First-principles data

According to RPBE, Ta substituting for Co at the coincidence interface of Si-terminated CoSi2(111) with β-Si3N4(0001) (one solute atom per 0.49 nm², matched at 4:1 surface cells, rotated by 0°, Si3N4 strained by -1.2% and -1.2%) (remark: not checked against measurements; an idealized interface, with no sites tried inside the Si3N4; depends on the coverage, as the cell is narrow) has a segregation energy from its most stable form, off the lattice sites beside an empty Co site, in bulk CoSi2 (negative if bound) (most stable site) of -0.96 eV.